Calculated properties

With r2SCAN, we obtain for LaOPZn (R-3m) (temperature: 300) a largest principal value of the r2SCAN BTE lattice thermal conductivity tensor at 300 K of 10.17 W/m-K, a lowest directional κL at 300 K (r2SCAN) of 5.76 W/m-K, a maximum-to-minimum directional phonon thermal conductivity ratio at 300 K from the r²SCAN functional of 1.8, an average LTC at 300 K excluding isotope scattering, from r2SCAN Boltzmann transport calculations of 8.86 W/m-K, a mean relative phonon linewidth at 300 K (r2SCAN) of 2.2 % and a coherence fraction κC/(κP + κC) at 300 K from r2SCAN BTE calculations of 2 %.
Calculations on geikielite (MgTiO3) (R-3) with a calculation of effective masses (r2SCAN on HSE06's structure, without spin-orbit coupling) yield an average effective mass of holes of 3.891 mₑ, an electron density-of-states effective mass of 18.02 mₑ, an effective electron mass mn* in the direction of lowest mass of 3.92 mₑ, a heaviest principal electron mass of 12.19 mₑ, a vertical energy gap from the conduction band edge to the next band up of 0.27 eV and a valence-band DOS effective mass of 14.418 mₑ.
Calculations on LiNi2Si (Fm-3m) with r2SCAN yield a r2SCAN resistivity of a square wire of width 8 nm at 300 K of 15.2 uOhm cm.
With PBEsol, we obtain for LiNiSn (P63/mmc) an atomic volume of 15 Å³ per atom.
With PBE, from the optical spectrum, we obtain for cubic perovskite NbO3Sr (wavelength: 633, thickness: 10) a plasma frequency of the Drude term of 4.71 eV.
With HSE06, we obtain for cubic perovskite GeI3Rb a calculated minimum direct band gap of 0.63 eV.
Calculations on Na4Te3 (R-3m) with r2SCAN+rVV10 with independent particles and HSE06's gap, where absorption reaches 1 per μm (remark: by direct transitions alone, 0.53 eV above the indirect gap) yield an absorption onset (α = 1 μm⁻¹) of 1.94 eV.
With r2SCAN, we obtain for InPb2Tl (P4/mmm) an atomic volume of 30 Å³ per atom.
With r2SCAN+rVV10, we obtain for Cl4CuGa (P-42c) a magnetization M of 0.0 μB per atom.
With r2SCAN, we obtain for B2Mg5Ni (I4/mcm) (ISPIN = 1) a ΔHf of 0.1 eV per atom.
With r2SCAN, we obtain for Ag3Pd2Sr (Amm2) a ħω_p (r²SCAN) of 5.00 eV, a r2SCAN resistivity of a square wire of width 8 nm at 300 K of 21.4 uOhm cm, a phonon-limited resistivity at 77 K from the Ziman formula (r2SCAN) of 1.45 uOhm cm, a temperature coefficient of the phonon-limited resistivity at 300 K in r2SCAN of 0.34 % per K, an electron momentum relaxation time at 300 K (Drude model) of 28.0 fs and a maximum-to-minimum directional resistivity ratio from the r²SCAN functional of 1.44.
Calculations on ClGaTe (Pmn21) with r2SCAN+D4 yield a calculated Kane parameter Ep for the transition across the lowest direct bandgap of 0.85 eV.